Simulation summary

## Si2H6O2S [Cmcm]
rVV10 results
remark: doubtful: two programs disagree under rVV10
conduction-band effective mass: 0.92 m_e

## Mg<sub>3</sub>Zn<sub>3</sub>Se<sub>5</sub>Te [#156]
MN15-L results
conduction-band effective mass: 0.19 m_e